DFT results

A surface Ir atom (bonded to 9 Ir, and to Nb of the adsorbate; 1.3 Å below the adsorbate-free surface's top heavy atom) beside reacted NbCl5 (split into Cl4Nb (on Ir and O) and Cl (on Ir)) on (2×2)-O_fcc/Ir(111) at θ_O = 0.25 (areal coverage of 0.98 per square nanometer) was studied in RPBE ΔSCF on r2SCAN+rVV10 geometries (remark: its lab check passed, but had no case like this; other products may be lower), where its core-level Ir 4f7/2 binding energy (from the Fermi level, calibrated to one measured line) equals 60.50 eV and its core-level Ir 4f7/2 binding-energy shift (relative to the substrate's own line) equals -0.31 eV.